Simulation summary

- MgZnSn2O6 (R3, No. 146), +2% biaxial strain in the (0001) plane: DFT (PBEsol) ΔE vs. the undeformed cell 9.263 meV atom⁻¹, mean biaxial stress (tension positive) 6.727 GPa
- BaPbSn2O6 (Amm2, No. 38), +1.6% biaxial strain in the (001) plane, other dimensions held: DFT (PBE) ΔE vs. the undeformed cell 6.564 meV atom⁻¹, mean biaxial stress (tension positive) 4.594 GPa
- WGeSi (Amm2, No. 38), +2% uniaxial strain along [010], other dimensions held: AM05 ΔE vs. the undeformed cell 7.666 meV atom⁻¹, uniaxial stress (+ tensile, − compressive) 8.598 GPa
- GeSi7 (I-42m), -1.5% biaxial strain in the (001) plane: GFN1-xTB (tight binding) ΔE vs. the undeformed cell 4.169 meV atom⁻¹, mean biaxial stress (tension positive) -2.028 GPa
- Au3CdSn (P3m1, No. 156), +2.4% shear strain between [11-20] and [0001]: SevenNet-0 (machine-learned potential) ΔE vs. the undeformed cell 0.030 meV atom⁻¹, shear stress component 0.026 GPa
- CdZnIn4O8 (F-43m), -0.75% uniaxial strain along [001]: DFT (PBEsol) ΔE vs. the undeformed cell 0.225 meV atom⁻¹, uniaxial stress (+ tensile, − compressive) -0.725 GPa
- Sn3SiGe4 (Cm, No. 8), -0.5% biaxial strain in the (001) plane: GFN1-xTB (tight binding) ΔE vs. the undeformed cell 0.378 meV atom⁻¹, mean biaxial stress (tension positive) -0.461 GPa
- Sr2TiNbO6 (P4/mmm), +1.5% biaxial strain in the (001) plane, other dimensions held: SevenNet-0 (machine-learned potential) ΔE vs. the undeformed cell 6.741 meV atom⁻¹, mean biaxial stress (tension positive) 5.315 GPa
- Bi3SbSeTe5 (Cm, No. 8), -1% biaxial strain in the (100) plane: PET-OMat-S+D3(BJ) (machine-learned potential) ΔE vs. the undeformed cell 1.111 meV atom⁻¹, mean biaxial stress (tension positive) -0.521 GPa
- Fe9PtPd2 (P4/mmm, No. 123), +1% biaxial strain in the (001) plane: MACE-MPA-0 (machine-learned potential) ΔE vs. the undeformed cell 0.336 meV atom⁻¹, mean biaxial stress (tension positive) 0.375 GPa
- LiNbO3 (Pna21, No. 33), +2.4% biaxial strain in the (001) plane, other dimensions held: MACE-MPA-0+D3(BJ) (machine-learned potential) ΔE vs. the undeformed cell 8.575 meV atom⁻¹, mean biaxial stress (tension positive) 5.203 GPa
- CdHgZnTe3 (P3m1), +1.6% uniaxial strain along [11-20]: Stillinger-Weber (force field) ΔE vs. the undeformed cell 1.377 meV atom⁻¹, uniaxial stress (+ tensile, − compressive) 0.861 GPa